First-principles data

Ga2Sc3AlN4P2 (Cm) / PBEsol (remark: doubtful) / hole effective mass (harmonic mean over directions) 1.538 m_e
Mg-Pd-Ga compound MgPd₂Ga (#194), point defect Ge_Ga, on 1 of 8 sublattice sites / AM05 (remark: doubtful: it includes the strain energy of another functional's geometry) / energy of substitution 0.2 eV
Pt₇SbS₈ (#1), middle dopant–dopant configuration / PBEsol / defect–defect interaction energy (negative if attractive) 0.568 eV
CaPS₃ (#148), atomically thin sheet, 2L / rVV10 / hole effective mass (harmonic mean over directions) 2.291 m_e
HfZrBi (I4mm), neutral Bi vacancy, 27-atom cell / optB88-vdW / density of states within about 0.4 eV of the Fermi energy 0.885 states/eV per atom
Pd-Cu-Sn compound Pd₂Cu₂Sn (#12), point defect Pt_Pd, on 1 of 12 sublattice sites / r2SCAN-L (remark: doubtful: it includes the strain energy of another functional's geometry) / energy of substitution 0.0 eV
AuSnSb (F-43m), Ge substituting for Sb, 1 in 8 / mBEEF (remark: doubtful: it includes the strain energy of another functional's geometry) / energy of substitution 0.2 eV
Mo-Pt-Cu compound MoPt₂Cu (#123) / SOGGA / computed energy band gap 0.0 eV
InSeO₃F (#2), (001) slab, d_slab = 6.5 Å / WC (remark: doubtful: it includes the strain energy of another functional's geometry) / specific surface energy 0.4 J/m^2
ScGaAl, (001) film, about 8 Å thick (on the ordered crystal's own axes), with In for the outermost Ga / LDA / work function 3.5 eV
Ba₅Bi₂P (barium bismuth phosphide) (#2), neutral point defect v_Ba (13-fold site), relative to the pure elements, supercell of 32 atoms / PET-OMat-S (machine-learned potential) / E_f 0.4 eV
MnC₂O₆ (#148) / PBEsol+SOC / maximum atom-resolved spin moment 2.750 Bohr magnetons / largest orbital moment magnitude on any atom 0.018 Bohr magnetons
Hf2TiSiC4 (P3m1), Ta substituting for Ti, 1 in 4 / MS-B86bl (remark: doubtful) / total spin magnetic moment of the cell 0.253 Bohr magnetons / maximum atom-resolved spin moment 0.023 Bohr magnetons
Pd₃Se₂ (palladium selenide) (#146), point defect Br_Se, on 1 of 14 sublattice sites / PBEsol / density of states within about 0.4 eV of the Fermi energy 0.387 states/eV per atom
V-Mo compound V₃Mo₄ (#148), point defect Fe_Mo (next to 2 Mo and 6 V), on 1 of 16 sublattice sites / MS1 (remark: doubtful: it includes the strain energy of another functional's geometry) / energy of substitution 0.3 eV
HfVW₂O₁₀ (hafnium vanadium tungsten oxide) (#8) / SCAN+rVV10 (remark: doubtful: it includes the strain energy of another functional's geometry) / E_form -2.6 eV/atom